First-principles data

[r2SCAN with HSE06 band edges] ordered Ga₀.₂₅Al₀.₇₅P (P-43m, cubic), Fe(Al), atomically ordered alloy, growth limit most favourable to defect formation, iron and aluminum chemical potentials of -0.51 and -1.1 eV, respectively, measured from the elements (remark: not checked against measurements): formation energy with Fermi level at valence band top (charge +2) = 1.82 eV, formation energy with Fermi level at valence band top (charge 0) = 1.51 eV, formation energy with Fermi level at valence band top (charge -1) = 2.87 eV, formation energy with Fermi level at valence band top (charge -2) = 5.36 eV, formation energy with Fermi level in mid gap = 1.51 eV
[PBEsol on HSE06 geometries] monoclinic ZrO₂ (P2₁/c, monoclinic), N(O)-Sc(Zr) associate, charge -1, spin 1/2, on the O site with 4 Zr at a mean 2.21 Å, about C1 symmetry, nucleus: Sc with 6 O at 2.03 to 2.26 Å and 1 N at 2.56 Å, part of the defect, 2.56 Å from the atom with the most spin (remark: not checked against measurements; this charge is never the stable one): quadrupole coupling eQVzz/h of ⁴⁵Sc = -12.2 MHz